Computed values

the reaction Co(PF3)3* → Co(PF3)2* + PF3* on Al/Co-terminated CoAl(110) was studied in harmonic transition-state theory on rev-vdW-DF2 (remark: this method missed its lab check on barriers; the program warned about an electronic state; the barrier may be far too high, as the path may not begin at the reactant's lowest pose; only an estimate, as no saddle converged), where its log10(k1/s⁻¹), forward step, T = 200 °C equals 8.8, its log10(k1/s⁻¹), forward step, T = 300 °C equals 9.5, its log10(k1/s⁻¹), forward step, T = 400 °C equals 9.9 and its log10 of the backward rate constant in site⁻¹ s⁻¹ at 300 °C and unit coverages equals 3.3.
An F atom (in F5W; bonded to W; one of 5 alike) of reacted WF6 (split into F5W (on O) and F (on Si)) on amorphous SiO2 after drying, with 1.4 free OH/nm² and exposed, strained Si centers (coverage 0.69 per nm²) was studied in PBEsol ΔSCF on r2SCAN+rVV10 geometries (remark: its lab check passed, but had no case like this; one small patch, and a learned potential made the glass; the surface is metastable, as it has a lower form; other products may be lower; less sure, as electrons probably drifted into a level that the hole pulls down), where its F 1s binding energy (referenced to the vacuum level of the adsorbate-free surface, calibrated to one measured line) equals 691.95 eV.
The etch step CCl4(g) → CCl3 (on 2 Pd) + Cl (on 3 Pd), where the CCl3 is held only through its Cl, with no bond from its C to the surface (CCl4 breaking its C-Cl bond) on bare Pd(111) (1.05 nm² cell) was studied in r2SCAN+rVV10 (remark: r2SCAN+rVV10's magnetism here may be an artefact), where its r(Cl-C) at the TS, bond broken equals 1.95 Å and its minimum possible magnitude of the TS imaginary frequency equals 77 cm-1.
Within DLPNO-CCSD(T)/CBS//B3LYP-D4 plus ωB97M-V/SMD solvation, the aqueous cleavage of the In-P bond of In(OH)2(H2O)-PH2 (a cluster model of InP) by HF (no further explicit waters, etchant at 1 mol/L, a path on which the metal first binds the new group) (remark: this method missed its lab check; includes the metal's uptake of water; the metal may hold too few waters) is found to have a complexation free energy at 25 °C (reactant complex minus separated reactants) of -17.4 kJ/mol, a Gibbs energy of the first transition state relative to the separated reactants (2 H transfers, 25 °C) of 69.0 kJ/mol, a Gibbs energy of the first intermediate relative to the separated reactants (with the bond whole and no new group other than water on the metal, 25 °C) of 24.0 kJ/mol, a G_rel of the second TS (H transfer and In–F bond formation, 25 °C, zero at the isolated reactants) of 51.6 kJ/mol, a Gibbs free energy of the second intermediate (bond intact, new non-water ligand on the metal) relative to the separated reactants at 25 °C of -5.3 kJ/mol and a free energy at 25 °C of the third activated complex (cleavage of the In-P bond) with the separated reactants taken as zero of 12.7 kJ/mol.
Within PBEsol + Boltzmann transport with a constant mean free path, rhombohedral Ni3Se2 (r2SCAN structure) (remark: not checked against measurements) is found to have an orbital MR (B ⊥ I, Bλ = 100 T nm, three-axis average) of 0.54 %, an orbital MR (B ⊥ I, Bλ = 1000 T nm, three-axis average) of 21 %, a three-axis-averaged longitudinal orbital magnetoresistance at Bλ = 100 T·nm of 0.18 % and a three-axis-averaged longitudinal orbital magnetoresistance at Bλ = 1000 T·nm of 5.8 %.
w-BeO:Mg with Mg at 25% of cation sites (stress-free, one quasi-random Be36Mg12O48 cell, single domain) was studied in HSE06 (remark: not checked against measurements), where its piezoelectric stress constant e33 equals 1.24 C m⁻², its piezoelectric stress constant e31 equals -0.53 C m⁻², its piezoelectric stress constant e15 equals -0.18 C m⁻² and its e31,f equals -0.99 C m⁻².
The reaction O-[C4H12NSi]* + Mo(NMe2)4 → O-Mo(NMe2)3* + [C4H12NSi]NMe2 (Mo(NMe2)4 = tetrakis(dimethylamido)molybdenum) at a full inhibitor layer of bis(dimethylamino)dimethylsilane (bound by SiMe2(NMe2)2 + H* → SiC4H12N* + C2H7N; 1.8 per nm²), less one molecule per cell, on amorphous Al2O3 with 7.2 OH per 100 Å² of surface (1.11 nm² cell) was studied in HSE06-D3(BJ)//r2SCAN+rVV10 (remark: not checked against measurements; from a constrained structure, not a true saddle; its electronic state is in doubt; one patch of a glass that a learned potential made; the slab has a lower form; the true top may be higher), where its activation barrier from the adsorbed state equals 2.59 eV.
Within r2SCAN on HSE06 geometries, N on O's site in InGaZnO4 (P2/m) (Ga and Zn ordered in rows, charge +1, spin 1, on the O site with 2 Ga and 2 Zn at a mean 1.99 Å, about Cs symmetry, nucleus: O with 2 Ga at 1.88 to 1.94 Å and 1 Zn at 2.05 Å, 2.83 Å from the atom with the most spin, mean of 2 alike) (remark: this charge is never the stable one) is found to have a spin-up minus spin-down electron count in the atom's Voronoi cell of 0.065 electrons.
Within HSE06 on r2SCAN+rVV10 geometries, cubic rocksalt (B1) Al0.83Sc0.17N with 2.08% lutetium substitution on the cation sublattice (stress-free, one quasi-random Al39Sc8LuN48 cell) (remark: the same calculation in r2SCAN+rVV10 missed its lab check) is found to have an energy relative to the wurtzite phase of 212.8 meV per formula unit.
oxygen vacancy (V_O) close to the interface between amorphous Al2O3 and amorphous SiO2 (2.1 Å into the amorphous Al2O3 from interface 1, at a site bonded to 3 Al, Fermi level at the VBM of amorphous Al2O3, against O2 molecules) was studied in r2SCAN (remark: one site in one model; not checked against measurements), where its defect formation energy in charge state +1 equals 4.16 eV and its defect formation energy in charge state 0 equals 6.67 eV.
the gas-phase reaction HfCl4(NMe3) → HfCl4 + NMe3 was studied in CCSD(T)//PBE0-D3(BJ) (remark: not checked against measurements), where its bond dissociation enthalpy (BDE) at 298 K equals 106.5 kJ/mol.
the reaction Ir(Me-amd)(CO)* → Ir(CO)* + Me-amd* on Si-terminated IrSi(011) (axes b < a < c) (Me-amd: N,N'-dimethylacetamidinate) was studied in optB88-vdW//rev-vdW-DF2 (remark: this method puts whole depositions too far uphill), where its ΔEr (each adsorbed species calculated separately) equals -0.09 eV.
Within ωB97X-D3(BJ), gaseous SnCl4(OH2) (name: aquatetrachlorotin) is found to have a shortest Sn–Cl bond length (central atom to ligand) of 2.280 Å, a longest centre–ligand distance r_max(Sn–Cl) of 2.304 Å, a Sn–O interatomic distance of 2.477 Å, a minimum bond angle θ(Cl–Sn–Cl) of 100 deg, a largest Cl–Sn–Cl bond angle of 117 deg and a Cl-Sn-O bond angle (min.) of 78 deg.
Within r2SCAN, the Br_i defect in Ru (P63/mmc) (most stable site, Br next to 4 Ru, Br taken from HBr with release of H2) (remark: not checked against measurements; the small cell strains the interstitial, raising its energy) is found to have an energy of solution ΔE_sol (ZPE not included) of 10.02 eV and a solution energy E_sol including zero-point energy of 10.06 eV.
the reaction of adsorbed H2 with adsorbed F to give adsorbed HF and adsorbed H on Mo(110) pre-covered with 10.7 F atoms per nm² (1.12 nm² cell) was studied in harmonic transition-state theory on RPBE//rev-vdW-DF2 (remark: an adsorbed state may be short-lived; the layer has a lower arrangement that the search missed), where its log10 of the backward rate constant in site⁻¹ s⁻¹ at 300 °C and unit coverages equals 6.9.
wurtzite Al0.67Sc0.33N with Ti on 2.08% of the cation sites and C on 2.08% of the anion sites (stress-free, one quasi-random Al31Sc16TiCN47 cell) was studied in PBEsol (remark: the same calculation in HSE06 missed its lab check), where its computed bandgap energy (counting any defect levels) equals 2.75 eV.
gaseous InMe2(iPr-amd) (iPr-amd: N,N'-diisopropylacetamidinato) was studied in PBE0-D3(BJ), where its central-atom-to-ligand In-C distance equals 2.155 Å, its shortest In-N distance, centre to ligand equals 2.225 Å, its maximum In-N distance between the central atom and its ligands equals 2.228 Å, its intrinsic atomic orbital charge on the central In equals 0.97 e and its QTAIM charge on the central In equals 1.40 e.
Y-doped polar orthorhombic ZrO2 (Pca2₁) with Y on 12.5% of cation sites, compensating vacancies on 3.12% of O sites, and the dopants filling adjacent cation planes normal to b in turn (stress-free, Zr28Y4O62 cell, single domain, axis 1 the long one and 3 along the polarization as counted from fluorite) was studied in HSE06 (remark: not checked against measurements; the polar phase is strongly distorted), where its elastic modulus C44 equals 71 GPa, its elastic modulus C55 equals 56 GPa and its elastic modulus C66 equals 87 GPa.
An O atom (bonded to 1 In, 1 Ga and 1 Zn; 2.72 Å from the defect) at an O vacancy holding one H (charge -1; as H on metal; the missing O was bonded to 3 In and 1 Zn; nearest metals In at 1.7 Å, In at 2.1 Å, In at 2.5 Å, In at 2.7 Å and Zn at 3.7 Å) in amorphous In-Ga-Zn oxide (In:Ga:Zn = 3:1:2) was studied in LAK on r2SCAN geometries (remark: such values missed their lab check; a learned potential made the glass; it may ionize in a larger cell; metals trap two of the electrons, and in HSE06 such forms are almost never as stable as charge +1), where its ¹⁷O quadrupole coupling constant (C_Q) equals 5.17 MHz.
sulfur at the Σ3 (111) coherent twin boundary with a [1-10] tilt axis in fcc iridium (substituting for Ir, 1.3 solute atoms per nm²) was studied in PBEsol with spin–orbit coupling + Landauer transport (remark: the same calculation in r2SCAN missed its lab check on pure metals' clean boundaries; may not be converged), where its excess specific resistance relative to the clean boundary equals 0.116 fΩ m², its ASR (area-specific resistance) equals 0.253 fΩ m², its mean electron reflectance equals 31.5 % and its Landauer G/A equals 1.243 ×10¹⁵ S/m².
Ti substituting for Si at the metastable form of the coincidence interface of C54 TiSi2(001) with N-terminated TiN(111) (substituting for Si 0.7 Å from the interface plane, one antisite atom per 1.38 nm², matched at 7:19 surface cells, rotated by 4.2°, TiN strained by -3.1% and -3.6%, with a the shortest axis and c the longest) was studied in r2SCAN (remark: not checked against measurements; an idealized interface, with no sites tried inside the TiN; the clean interface may be only metastable), where its energy change on moving the solute from a substitutional site in bulk TiSi2 to the segregation site equals -2.79 eV.
Within r2SCAN + Boltzmann transport with a constant mean free path, CsCl-type TiRu (r2SCAN structure) (remark: this method missed its lab check; the bands' parts of the mean Hall coefficient nearly cancel, so unequal scattering could change even its sign) is found to have an ordinary RH (295 K, B → 0) of 2.21 ×10⁻¹⁰ m³/C.
A surface Hf atom (bonded to 6 O, and to O of the adsorbate; 1.1 Å below the adsorbate-free surface's top heavy atom) beside intact adsorbed acetylacetone (enol) on clean (001) face of HfO2 in the monoclinic phase (coverage 0.95 per nm²) was studied in HSE06 ΔSCF on r2SCAN+rVV10 geometries (remark: its lab check passed, but had no case like this; the surface is metastable, as it has a lower form; at best metastable, as a reacted form is lower; a bond of the surface opens; less sure for a transition metal in a compound), where its binding energy offset of the hafnium 4f7/2 photoemission peak from the substrate's own peak equals 0.15 eV.
Within LAK with a full core hole on r2SCAN geometries, an O atom (neighbours In at 2.08 Å (which has 5 O), In at 2.16 Å (6 O), In at 2.17 Å (6 O), In at 2.50 Å (6 O)) in amorphous InGaZnO_x (In/Ga/Zn molar ratio 4/1/1) (defect-free, quenched sample 2, 1 eV broadening, energy scale calibrated to ZnO's measured peak) (remark: such values missed their lab check; a learned potential made the glass) is found to have an O K-edge onset energy (σ = 0.25 Mb) of 531.22 eV, a centre of gravity of the oxygen K-edge X-ray absorption spectrum over 528–548 eV of 538.24 eV, an O K-edge XANES peak energy (peak 1 of 2) of 533.5 eV and an O K-edge XAS peak position (peak 2 of 2) of 538.8 eV.
Within LDA, a 3-layer stack of H-MoTe2 in AbA BcB CaC stacking (sites lettered from the bottom, anions in capitals, doped by two symmetric gates, carriers at 300 K, atoms held fixed) (remark: not checked against measurements) is found to have a carrier fraction in layer 1 (counted from the bottom) at 1×10¹³ cm⁻² electron doping of 0.41, a carrier fraction in layer 2 (counted from the bottom) at 1×10¹³ cm⁻² electron doping of 0.43, a carrier fraction in layer 3 (counted from the bottom) at 1×10¹³ cm⁻² electron doping of 0.16, a carrier fraction in layer 1 (counted from the bottom) at 3×10¹³ cm⁻² electron doping of 0.40, a carrier fraction in layer 2 (counted from the bottom) at 3×10¹³ cm⁻² electron doping of 0.40 and a carrier fraction in layer 3 (counted from the bottom) at 3×10¹³ cm⁻² electron doping of 0.19.
The reaction [C5H13O2Si]* + Mo(CO)6 → [C5H13O2Si]Mo(CO)5* + CO at a full inhibitor layer of trimethoxy(propyl)silane (bound by Si(nPr)(OMe)3 → SiC5H13O2* + CH2O* + ½ H2; 2.0 per nm²) on bare W(110) (1.48 nm² cell) was studied in rev-vdW-DF2//r2SCAN+rVV10 (remark: not checked against measurements), where its reaction energy to the adsorbed products, relative to the separated reactants equals 1.13 eV.
Within rev-vdW-DF2, SiI3CH2CHCH2 on a NiSi(010) surface terminated by both Ni and Si atoms (indexed with b < a < c) is found to have a shortest C–Si bond length between adsorbate and surface of 1.93 Å, a shortest I–Ni bond length between adsorbate and surface of 2.67 Å, a r_max(C–C), adsorbate-internal bonds of 1.55 Å, an adsorbate C–Si bond length of 1.87 Å and a longest Si-I bond length in the adsorbate of 2.53 Å.
Within PBEsol, the Li-Ru-In compound LiRuIn2 (Fm-3m) (r2SCAN structure) is found to have a mean Fermi velocity vF of 7.13 ×10⁵ m/s.
Within r2SCAN + Boltzmann transport with a constant mean free path, the Ca-Pt-In compound CaPtIn (Pnma) (r2SCAN structure, axes b < a < c) (remark: not checked against measurements) is found to have an orbital MR (B ⊥ I, Bλ = 100 T nm, three-axis average) of 3.1 %, an orbital MR (B ⊥ I, Bλ = 1000 T nm, three-axis average) of 59 %, a three-axis-averaged longitudinal orbital magnetoresistance at Bλ = 100 T·nm of 1.5 % and a three-axis-averaged longitudinal orbital magnetoresistance at Bλ = 1000 T·nm of 24 %.
the reaction CH3O* → HCHO* + H* on Co/Si-terminated CoSi2(110) was studied in harmonic transition-state theory on rev-vdW-DF2 (remark: this method missed its lab check on barriers; the barrier may be too low, as DFT didn't follow the whole path), where its log10(k1/s⁻¹), forward step, T = 200 °C equals -0.7, its log10(k1/s⁻¹), forward step, T = 300 °C equals 1.5, its log10(k1/s⁻¹), forward step, T = 400 °C equals 3.0 and its log10 of the backward rate constant in site⁻¹ s⁻¹ at 300 °C and unit coverages equals 4.2.
Within HSE06 on r2SCAN geometries, a Ga atom (bonded to 4 O; 2.85 Å from the defect) at an O vacancy (charge +2; the missing O was bonded to 1 In and 2 Ga; nearest metals Ga at 1.8 Å, In at 2.3 Å, Ga at 2.7 Å, Ga at 2.8 Å and In at 3.2 Å) in amorphous In-Ga oxide (In:Ga = 1:1) (remark: such values missed their lab check; a learned potential made the glass; includes a lasting rearrangement of the glass) is found to have a ⁷¹Ga quadrupole coupling constant (C_Q) of -16.6 MHz.
Within CCSD(T)//ωB97X-D3(BJ), the RuF2(OH) + F⁻ channel of DEA to gaseous RuF3(OH) (remark: not checked against measurements; a ground state's spin is unsure) is found to have a thermodynamic threshold energy at 0 K of 0.16 eV.